Ti$_4$Al (Imma, no. 74) / PBEsol / density: 4.50 g/cm³ / energy above competing phases: 62 meV/atom / states at Fermi level: 1.17 per eV per atom
SrP$_2$ (P2$_1$/c, no. 14), (010) face / PET-MAD, on structures that it relaxed and DFT didn't (remark: on (010), next to P and Sr) / barrier to splitting gaseous H2 by a learned potential, which relaxed the structures: 0.50 eV / barrier to splitting adsorbed H2 by a learned potential, which relaxed the structures: 0.59 eV / transition-state energy for splitting H2 by a learned potential, which relaxed the structures: 0.50 eV / energy of H2's fragments side by side by a learned potential, which relaxed the structures: 0.38 eV
CoTi$_7$(CO$_3$)$_{16}$ (P$\bar{1}$, no. 2) / r2SCAN (remark: the magnetic order is undecided) / magnetic moment: 0.07 μB per atom
Co$_4$Al$_3$Ge (R$\bar{3}$m, no. 166) / r2SCAN / largest atomic moment: 0.79 μB / magnetisation: 0.00 T / size of the spin polarisation at Fermi level: 0.00 % / lead of parallel spins over the best other order: -13 meV per magnetic atom
Mn2Pd5In (Pbam) / r2SCAN / bulk modulus: 149 GPa
Cu$_2$Ga$_2$Te$_3$S (C2, no. 5) / HSE06 / calculated least direct gap: 1.48 eV
Li4NCl (R-3m) / r2SCAN / magnetic moment: 0.00 μB per atom
Sc3In (Pm-3m) / r2SCAN / formation energy: -0.36 eV per atom
Zn3N2 (Ia-3) / r2SCAN+rVV10 / surface energy of the lowest termination of (001): 1.467 J/m²
ScV$_2$O$_4$ (I4$_1$/amd, no. 141) / r2SCAN / formation energy: -2.95 eV per atom
Zr$_4$ZnGa$_{10}$Al (P4mm, no. 99) / r2SCAN+rVV10 / shear modulus: 80 GPa / Young's modulus: 193 GPa
Ba$_2$NiUO$_6$ (Fm$\bar{3}$m, no. 225), (110) face / the study of adsorption in HSE06+D4 (starting from r2SCAN's structures) / adsorption energy of H by HSE06+D4: -0.89 eV